{"formula": "(0001) face of bare titanium", "case": "ordered monolayer of the thiol C6H6S (R-SH → RS* + ½ H2, R = phenyl), 4.49 molecules per nm², 2 per cell", "xc": "BEEF-vdW on rev-vdW-DF2 geometries", "remark": "not checked against measurements; r2SCAN+rVV10's magnetism here may be an artefact", "work function of the uncoated surface [eV]": 4.53}